We ran r2SCAN+rVV10 on Mg10Sb2Te7 (C2) and found that its K$_{0}$ is 38 GPa.
When the niobium aluminum carbide Nb$_{15}$AlC$_{16}$ (Im-3m) is calculated with r²SCAN, the K$_{0}$ is 306 GPa.
When silver metaphosphate (C2/c) is calculated with r²SCAN, the K$_{0}$ is 51 GPa.
We ran r2SCAN+rVV10 on intermetallic Hg$_{2}$InBi$_{5}$ (Cm) and found that its K$_{0}$ is 38 GPa.
When germanium monosulfide (Pnma) is calculated with r2SCAN+D4, the K$_{0}$ is 34 GPa. Experimentally, GeS (alpha-SnS type, Pnma) has a bulk modulus of 40.7 GPa.
We ran r²SCAN on BaSc$_{35}$As$_{25}$S$_{10}$ (Pmm2) and found that its K$_{0}$ is 89 GPa.
When Cu$_{2}$BeSiTe$_{4}$ (I-4) is calculated with r2SCAN+rVV10, the K$_{0}$ is 62 GPa.
When TiMnSi2 (Pbam) is calculated with r²SCAN, the K$_{0}$ is 156 GPa.